First-principles data

formula, symmetry, theory, result
tetragonal NaCaOF, "P4/mmm, no. 123", r2SCAN shifted to the HSE06 gap, zero-frequency electronic refractive index 1.61; high-frequency dielectric constant 2.58; refractive index at 589 nm 1.63; birefringence Δn at long wavelengths 0.083; birefringence Δn at 589 nm 0.089; Abbe number (νd) 46
monoclinic Li4RhGeO6, "C2, no. 5", r2SCAN shifted to the HSE06 gap, zero-frequency electronic refractive index 2.31; high-frequency dielectric constant 5.33; refractive index at 589 nm 2.01; birefringence Δn at long wavelengths 0.503; birefringence Δn at 589 nm 0.894; direct absorption onset at α = 1 μm⁻¹ 1.73 eV